| Compound | System | Theory | Result |
|---|---|---|---|
| β-trisilicon tetranitride | (B_Si + C_N) complex, 3-fold Si-coordinated N site, mean distance 1.73 Å, total magnetic moment 0 μB for q = +2 and 1 μB for q = +1 | DD-r2SCAN | configuration coordinate displacement ΔQ for the +2/+1 transition 3.84 amu^½ Å; largest atomic displacement between the +2 and +1 charge states 0.57 Å |
| scission of CH3NH* into CH3* and NH* on Al-terminated ZrAl3 (110) in the D0₂₃ (ZrAl3-type) structure | - | rev-vdW-DF2 | C–N distance in the transition state, breaking bond 2.22 Å; modulus of the imaginary harmonic frequency of the transition structure on a rigid slab 487 cm^-1; Q_ads^TS (Bader, net) -1.45 e; zero-point energy contribution to the forward activation barrier -0.17 eV |